LDA run on BaSrTiSnO6 [F-43m] finished: lattice parameter along the a axis = 7.947 Å
PBE+D3(BJ) run on Bi2BrI5 [Cm] finished: lattice parameter along the a axis = 7.503 Å, b = 12.84 Å, unit cell dimension c = 6.871 Å
PBEsol run on WMoCSi [P3m1] finished: lattice parameter along the a axis = 2.964 Å, unit cell dimension c = 6.505 Å
PBE+D3(BJ) run on TiSnSe4 [P2/m] finished: lattice parameter along the a axis = 5.842 Å, b = 3.637 Å, unit cell dimension c = 6.580 Å, crystallographic density D_x = 5.730 g/cc, average nearest-neighbor distance = 2.596 Å, interaxial angle β in the conventional cell = 90.29 °
PBE run on NaMnP [P4/nmm] finished: lattice parameter along the a axis = 3.755 Å, unit cell dimension c = 7.083 Å [experiment: a = 4.086, c = 6.884 Å (neutron powder diffraction)]
PBEsol run on HfTiN2 [P4/mmm], point defect As_{N} (next to 4 Hf and 2 Ti), 25% As doping finished: lattice parameter along the a axis = 3.533 Å, unit cell dimension c = 4.406 Å, mean dopant–neighbour distance over the 6 closest atoms = 2.503 Å, change in average atomic volume = 30.91 %
PBE run on AgCuIn4 [I422] finished: lattice parameter along the a axis = 6.893 Å, unit cell dimension c = 5.530 Å
PBE run on YSi2NbO8 [I-4], B substituting for Si (site 2 of 2), 1 in 4 finished: lattice parameter along the a axis = 4.723 Å, unit cell dimension c = 10.76 Å, mean dopant–neighbour distance over the 4 closest atoms = 1.514 Å, change in average atomic volume = -2.090 %